First-principles data

Within r2SCAN, LaCoGe2Si in I4mm is found to have a bulk resistivity at room temperature of 22.0 μΩ·cm. Measurements on Tl3AsSe3 (R3m) find a band gap of 1.3 eV. Tl₃AsSe₃ (thallium arsenic selenide) in R3m was studied in HSE06, where its theoretical minimum direct band gap equals 1.02 eV. In experiments on Ti2AlC (P63/mmc), the density is 4.1 g/cm³ (211 MAX phase). Within PBEsol, Ti2AlC MAX phase in P63/mmc is found to have a density ρ of 4.11 g/cm³ and a total DOS at the Fermi energy of 0.32 per eV per atom. Within r2SCAN, K2ScReO6 in P4mm is found to have a density ρ of 5.12 g/cm³, an energy relative to competing phases of 71 meV/atom and a cohesion energy of 5.44 eV atom⁻¹.